Simulation summary

Q: What does HSE06 on r2SCAN geometries give for an O atom (bonded to 3 Ga at 1.83 to 2.17 Å) in amorphous InGaO_x (In/Ga = 1/5) (defect-free, melt-quenched sample 4) (remark: such values missed their lab check; a learned potential made the glass)?
A: The quadrupole coupling C_Q of ¹⁷O is 4.96 MHz.

Task: estimate the r2SCAN meta-GGA result for an O atom (bonded to 2 Ga and 2 Zn at 1.86 to 2.14 Å) in amorphous GaZnO_x (Ga/Zn = 2/1) (defect-free, melt-quenched sample 5) (remark: such values missed their lab check; a learned potential made the glass).
Answer: quadrupole coupling C_Q of ¹⁷O 1.77 MHz and field-gradient asymmetry η 0.51

Task: estimate the LAK on r2SCAN geometries result for an O atom (neighbours Zn at 1.90 Å (which has 4 O), In at 2.05 Å (5 O), In at 2.21 Å (4 O), In at 2.38 Å (6 O); 2.36 Å from the defect) at an O vacancy (charge 0; the missing O was bonded to 3 In; nearest metals In at 1.8 Å, In at 1.9 Å, In at 2.4 Å, Zn at 3.0 Å and In at 3.8 Å) in amorphous InZnO_x (In/Zn = 5/1) (remark: such values missed their lab check; a learned potential made the glass).
Answer: quadrupole coupling C_Q of ¹⁷O 1.36 MHz and field-gradient asymmetry η 0.65

Task: estimate the LAK on r2SCAN geometries result for an O atom (bonded to 3 Ga; 3.76 Å from the defect) at interstitial H (charge +1; as a hydroxyl; nearest metals Ga at 2.5 Å, Ga at 2.6 Å, Ga at 3.1 Å, Ga at 3.4 Å and Ga at 3.5 Å) in amorphous GaZnO_x (Ga/Zn = 5/1) (remark: such values missed their lab check; a learned potential made the glass).
Answer: quadrupole coupling C_Q of ¹⁷O 5.28 MHz

Task: estimate the LAK on r2SCAN geometries result for an O atom (of a hydroxyl; neighbours Zn at 2.04 Å (which has 4 O), Zn at 2.12 Å (4 O), In at 2.36 Å (5 O); H at 0.974 Å; 0.97 Å from the defect) at interstitial H (charge -1; as a hydroxyl; nearest metals Zn at 2.3 Å, Zn at 2.5 Å, In at 2.8 Å, Zn at 3.3 Å and In at 3.3 Å) in amorphous InZnO_x (In/Zn = 1/1) (remark: such values missed their lab check; a learned potential made the glass; it may ionize in a larger cell; metals trap two of the electrons, and in HSE06 such forms are almost never as stable as charge +1).
Answer: quadrupole coupling C_Q of ¹⁷O -6.00 MHz and field-gradient asymmetry η 0.76

Task: estimate the r2SCAN meta-GGA result for an O atom (bonded to 2 In and 2 Ga; 3.95 Å from the defect) at an O vacancy (charge +2; the missing O was bonded to 2 In and 2 Ga; nearest metals Ga at 2.3 Å, In at 2.4 Å, Ga at 2.4 Å, In at 2.4 Å and Ga at 3.3 Å) in amorphous In-Ga oxide (In:Ga = 1:2) (remark: such values missed their lab check; a learned potential made the glass).
Answer: quadrupole coupling C_Q of ¹⁷O -3.39 MHz and field-gradient asymmetry η 0.55

Task: estimate the HSE06 on r2SCAN geometries result for an O atom (bonded to 1 In, 1 Ga and 2 Zn; 3.76 Å from the defect) at an O vacancy (charge +2; the missing O was bonded to 1 In and 2 Ga; nearest metals Ga at 2.4 Å, In at 2.5 Å, Ga at 3.4 Å, In at 3.4 Å and Ga at 3.4 Å) in amorphous In-Ga-Zn oxide (In:Ga:Zn = 2:3:1) (remark: such values missed their lab check; a learned potential made the glass; includes a lasting rearrangement of the glass; the sign means little, as η is near 1).
Answer: quadrupole coupling C_Q of ¹⁷O 3.11 MHz

Q: What does HSE06 on r2SCAN geometries give for an O atom (bonded to 2 In, 1 Ga and 1 Zn; 3.27 Å from the defect) at an O vacancy holding one H (charge +1; as H on metal; the missing O was bonded to 1 In, 1 Ga and 1 Zn; nearest metals Zn at 1.8 Å, In at 2.0 Å, Ga at 2.5 Å, Ga at 3.3 Å and In at 3.7 Å) in amorphous InGaZnO4 (cooled at 3 K/ps) (remark: such values missed their lab check; a learned potential made the glass)?
A: The quadrupole coupling C_Q of ¹⁷O is 1.35 MHz.

Task: estimate the LAK on r2SCAN geometries result for an O atom (bonded to 2 In and 2 Ga; 2.39 Å from the defect) at interstitial H (charge -1; as H on metal; nearest metals In at 1.8 Å, In at 1.9 Å, Zn at 3.0 Å, In at 3.2 Å and Ga at 3.2 Å) in amorphous oxide with a metal composition of In:Ga:Zn = 3:2:1 (remark: such values missed their lab check; a learned potential made the glass; usually not the lowest form at this charge; includes a lasting rearrangement of the glass).
Answer: quadrupole coupling C_Q of ¹⁷O -2.37 MHz

Q: What does HSE06 on r2SCAN geometries give for an O atom (bonded to 4 In at 2.16 to 2.31 Å) in amorphous InGaO_x (In/Ga = 2/1) (defect-free, melt-quenched sample 3) (remark: such values missed their lab check; a learned potential made the glass)?
A: The quadrupole coupling C_Q of ¹⁷O is -2.58 MHz.

Task: estimate the HSE06 on r2SCAN geometries result for an O atom (bonded to 2 Ga and 2 Zn; 2.85 Å from the defect) at an O vacancy holding one H (charge +1; as H on metal; the missing O was bonded to 1 Ga and 2 Zn; nearest metals Ga at 1.7 Å, Zn at 2.0 Å, Zn at 2.2 Å, Zn at 2.9 Å and Zn at 3.8 Å) in amorphous GaZnO_x (Ga/Zn = 1/1) (remark: such values missed their lab check; a learned potential made the glass).
Answer: quadrupole coupling C_Q of ¹⁷O 3.36 MHz

Task: estimate the r2SCAN meta-GGA result for an O atom (bonded to 2 In and 2 Zn at 1.95 to 2.19 Å) in amorphous InZnO_x (In/Zn = 1/2) (defect-free, melt-quenched sample 4) (remark: such values missed their lab check; a learned potential made the glass).
Answer: quadrupole coupling C_Q of ¹⁷O 4.92 MHz and field-gradient asymmetry η 0.11

Task: estimate the r2SCAN meta-GGA result for an O atom (bonded to 1 In and 2 Ga at 1.88 to 2.17 Å) in amorphous In-Ga-Zn oxide (In:Ga:Zn = 1:4:1) (defect-free, quenched sample 7) (remark: such values missed their lab check; a learned potential made the glass).
Answer: quadrupole coupling C_Q of ¹⁷O 5.38 MHz and field-gradient asymmetry η 0.49

Task: estimate the HSE06 on r2SCAN geometries result for an O atom (bonded to 1 In, 1 Ga and 1 Zn; 2.82 Å from the defect) at an O vacancy holding one H (charge +1; as H on metal; the missing O was bonded to 1 Ga and 3 Zn; nearest metals Zn at 1.8 Å, Zn at 1.8 Å, Zn at 2.2 Å, Ga at 2.7 Å and Zn at 3.3 Å) in amorphous oxide with a metal composition of In:Ga:Zn = 1:1:2 (remark: such values missed their lab check; a learned potential made the glass).
Answer: quadrupole coupling C_Q of ¹⁷O 4.00 MHz

Q: What does LAK on r2SCAN geometries give for an O atom (bonded to 2 Ga and 2 Zn; 2.86 Å from the defect) at an O vacancy holding one H (charge -1; as H on metal; the missing O was bonded to 2 Ga and 1 Zn; nearest metals Ga at 1.6 Å, Zn at 2.0 Å, Ga at 2.9 Å, Zn at 3.0 Å and Zn at 3.3 Å) in amorphous GaZnO_x (Ga/Zn = 1/5) (remark: such values missed their lab check; a learned potential made the glass; metals trap two of the electrons, and in HSE06 such forms are almost never as stable as charge +1)?
A: The quadrupole coupling C_Q of ¹⁷O is 3.94 MHz.

Task: estimate the r2SCAN meta-GGA result for an O atom (bonded to 2 In and 2 Zn at 1.96 to 2.29 Å) in amorphous oxide with a metal composition of In:Ga:Zn = 5:1:6 (defect-free, melt-quenched sample 6) (remark: such values missed their lab check; a learned potential made the glass).
Answer: quadrupole coupling C_Q of ¹⁷O -2.31 MHz and field-gradient asymmetry η 0.33

Task: estimate the HSE06 on r2SCAN geometries result for an O atom (bonded to 3 In at 2.04 to 2.17 Å) in amorphous InZnO_x (In/Zn = 2/1) (defect-free, melt-quenched sample 7) (remark: such values missed their lab check; a learned potential made the glass).
Answer: quadrupole coupling C_Q of ¹⁷O 3.16 MHz

Task: estimate the r2SCAN meta-GGA result for an O atom (bonded to 3 In and 1 Zn; 3.31 Å from the defect) at interstitial H (charge -1; as H on metal; nearest metals Zn at 1.6 Å, In at 1.9 Å, Ga at 3.4 Å, Zn at 3.5 Å and Zn at 3.5 Å) in amorphous In-Ga-Zn oxide (In:Ga:Zn = 2:1:2) (remark: such values missed their lab check; a learned potential made the glass; usually not the lowest form at this charge).
Answer: quadrupole coupling C_Q of ¹⁷O -2.68 MHz and field-gradient asymmetry η 0.72

Q: What does r2SCAN meta-GGA give for an O atom (bonded to 3 Ga; 2.43 Å from the defect) at interstitial H (charge +1; as a hydroxyl; nearest metals Ga at 2.4 Å, Ga at 2.4 Å, Ga at 2.5 Å, Ga at 2.5 Å and Ga at 2.6 Å) in amorphous Ga2O3 (remark: such values missed their lab check; a learned potential made the glass)?
A: The quadrupole coupling C_Q of ¹⁷O is 5.92 MHz and the field-gradient asymmetry η is 0.65.

Task: estimate the HSE06 on r2SCAN geometries result for an O atom (bonded to 2 In and 1 Ga; 3.26 Å from the defect) at an O vacancy (charge 0; the missing O was bonded to 2 In, 1 Ga and 1 Zn; nearest metals In at 1.7 Å, Zn at 1.9 Å, Ga at 2.1 Å, In at 2.7 Å and Zn at 3.7 Å) in amorphous In-Ga-Zn oxide (In:Ga:Zn = 2:1:3) (remark: such values missed their lab check; a learned potential made the glass).
Answer: quadrupole coupling C_Q of ¹⁷O 5.75 MHz

Q: What does LAK on r2SCAN geometries give for an O atom (bonded to 1 In and 3 Zn; 3.48 Å from the defect) at an O vacancy holding one H (charge -1; as H on metal; the missing O was bonded to 3 In and 1 Zn; nearest metals In at 1.6 Å, In at 2.0 Å, Zn at 2.3 Å, In at 2.7 Å and In at 3.6 Å) in amorphous InZnO_x (In/Zn = 1/3) (remark: such values missed their lab check; a learned potential made the glass; it may ionize in a larger cell; metals trap two of the electrons, and in HSE06 such forms are almost never as stable as charge +1)?
A: The quadrupole coupling C_Q of ¹⁷O is 3.71 MHz.

Task: estimate the HSE06 on r2SCAN geometries result for an O atom (bonded to 2 In and 2 Zn at 2.00 to 2.27 Å) in amorphous In-Ga-Zn oxide (In:Ga:Zn = 3:1:1) (defect-free, quenched sample 5) (remark: such values missed their lab check; a learned potential made the glass).
Answer: quadrupole coupling C_Q of ¹⁷O 2.91 MHz

Task: estimate the r2SCAN meta-GGA result for an O atom (bonded to 3 In at 2.05 to 2.08 Å) in amorphous InGaO_x (In/Ga = 1/1) (defect-free, melt-quenched sample 5) (remark: such values missed their lab check; a learned potential made the glass).
Answer: quadrupole coupling C_Q of ¹⁷O 5.68 MHz and field-gradient asymmetry η 0.52

Task: estimate the LAK on r2SCAN geometries result for an O atom (bonded to 1 In and 2 Ga; 2.86 Å from the defect) at interstitial H (charge -1; as a hydroxyl; nearest metals Ga at 2.2 Å, Zn at 2.4 Å, Zn at 2.5 Å, Ga at 2.5 Å and Zn at 2.6 Å) in amorphous In-Ga-Zn oxide (In:Ga:Zn = 1:2:1) (remark: such values missed their lab check; a learned potential made the glass; metals trap two of the electrons, and in HSE06 such forms are almost never as stable as charge +1; includes a lasting rearrangement of the glass).
Answer: quadrupole coupling C_Q of ¹⁷O 5.27 MHz